First-principles data

Crystal, Case, Functional, Remark, Result
Ag diffusion along the Σ11 symmetric tilt grain boundary of fcc Cu with boundary plane (113) and tilt axis [1-10], -, DFT-r2SCAN, this method missed its lab check, migration barrier of the pair of substitutional Ag and a vacancy on Cu sites (along [1-10]) 0.67 eV; migration barrier of the pair of substitutional Ag and a vacancy on Cu sites (along [33-2]) 1.05 eV
silver interfacial diffusion at the coincidence-lattice interface of Cu(111) against Si3N4(0001) in its β phase, "lattices matched 9:1 by surface cells, in-plane rotation 0°, Si3N4 lattice strained to fit by -0.3% and -0.3%", DFT-r2SCAN, this method missed its lab check; an idealized interface, migration barrier of the pair of substitutional Ag and a vacancy on Cu sites (along [-101]) 1.18 eV; migration barrier of the pair of substitutional Ag and a vacancy on Cu sites (along [1-21]) 1.18 eV
Ag diffusion along the coincidence interface of Cu(111) with two sheets of graphene, "12:13 interface supercell, layers twisted by 16.1°, graphene lattice strained -1.5% and -1.5%", RPBE+D4, the same calculation in r2SCAN missed its lab check; an idealized interface, migration barrier of the pair of substitutional Ag and a vacancy on Cu sites (along [-101]) 0.84 eV; migration barrier of the pair of substitutional Ag and a vacancy on Cu sites (along [1-21]) 0.84 eV